- Zn4OsN4 (P-43m): PET-OMat-S (machine-learned potential) lowest optical phonon at the zone centre (negative if imaginary) -78.03 cm⁻¹
- Ir3PdGeSi3 (Pm): PET-OMat-S (machine-learned potential) lowest optical phonon at the zone centre (negative if imaginary) 77.26 cm⁻¹
- GeGa₄Te₇ (P-3m1): LDA lowest optical phonon at the zone centre (negative if imaginary) -46.11 cm⁻¹
- MoAg (Cmmm), (100) plane strained biaxially by +2%, remaining dimensions unchanged: GGA-PBE lowest optical phonon at the zone centre (negative if imaginary) 69.37 cm⁻¹
- ReSTe (P6₃mc): r2SCAN+D3(BJ)-ATM+SOC lowest optical phonon at the zone centre (negative if imaginary) 20.28 cm⁻¹
- 2H graphite (C), biaxially strained by +3% in the (0001) plane: GFN1-xTB (tight binding) lowest optical phonon at the zone centre (negative if imaginary) 12.14 cm⁻¹
- Ta₂W₃CN₄ (Cm): PET-MAD-S 1.6 (machine-learned potential) lowest optical phonon at the zone centre (negative if imaginary) 104.2 cm⁻¹
- B2 MgTl (Pm-3m), +0.75% biaxial strain in the (001) plane: PET-MAD-S 1.6 (machine-learned potential) lowest optical phonon at the zone centre (negative if imaginary) 144.4 cm⁻¹
- Cu₂GaScO₄ (P-3m1): SevenNet-0+D3(BJ) (machine-learned potential) lowest optical phonon at the zone centre (negative if imaginary) 36.24 cm⁻¹
- Ti2SnO6 (C222): MACE-MPA-0+D3(BJ) (machine-learned potential) lowest optical phonon at the zone centre (negative if imaginary) -74.88 cm⁻¹
- Sr3Ta2SnO9 (P4/mmm): MACE-MPA-0 (machine-learned potential) lowest optical phonon at the zone centre (negative if imaginary) 31.63 cm⁻¹
- Zr₃GeO₈ (Pmmm): GGA-PBE lowest optical phonon at the zone centre (negative if imaginary) 66.96 cm⁻¹
- MnSi2 (I4/mmm): GGA-PBE lowest optical phonon at the zone centre (negative if imaginary) 267.9 cm⁻¹
- ordered In₀.₅Al₀.₅P₀.₅Sb₀.₃₇₅As₀.₁₂₅ (R3m), (0001) plane strained biaxially by +1%, remaining dimensions unchanged: PET-MAD-S 1.6 (machine-learned potential) lowest optical phonon at the zone centre (negative if imaginary) 42.42 cm⁻¹
- ordered In₀.₇₅Ga₀.₂₅Te (Cmmm): r²SCAN lowest optical phonon at the zone centre (negative if imaginary) 37.94 cm⁻¹
- InGa₄AlN₆ (Cm): r²SCAN lowest optical phonon at the zone centre (negative if imaginary) 135.0 cm⁻¹, mean electronic relative permittivity 5.469, long-wavelength refractive index (mean over directions) 2.339
- Li₂AgAl (Fm-3m): GGA-PBEsol lowest optical phonon at the zone centre (negative if imaginary) 138.1 cm⁻¹
- CoNiAl₂ (P2/m): MACE-MPA-0 (machine-learned potential) lowest optical phonon at the zone centre (negative if imaginary) 82.09 cm⁻¹
- Mg₃SnS₂Te₂ (P4/mmm): PET-OMat-S (machine-learned potential) lowest optical phonon at the zone centre (negative if imaginary) -106.1 cm⁻¹
- Na3Y3Se5S (Cm): GGA-PBEsol lowest optical phonon at the zone centre (negative if imaginary) 80.52 cm⁻¹, mean electronic relative permittivity 6.075, long-wavelength refractive index (mean over directions) 2.465
- B1 GdN, (110) plane strained biaxially by +1%, remaining dimensions unchanged: PET-OMat-S (machine-learned potential) lowest optical phonon at the zone centre (negative if imaginary) -58.46 cm⁻¹
- Nb₂AgCu (P4mm): LDA lowest optical phonon at the zone centre (negative if imaginary) 129.8 cm⁻¹
- elpasolite Cs2LiYCl6 (Fm-3m), at 6 GPa: LDA lowest optical phonon at the zone centre (negative if imaginary) 61.58 cm⁻¹, mean electronic relative permittivity 3.595
- ordered In₀.₇₅Ga₀.₂₅Se (Pm): PBE+D3(BJ) lowest optical phonon at the zone centre (negative if imaginary) 41.39 cm⁻¹